DFT results

| Formula | Space group | Theory | Calculated E_g [eV] |
|---|---|---|---|
| NbGaGe | Fdd2 | r2SCAN meta-GGA | 0.00 |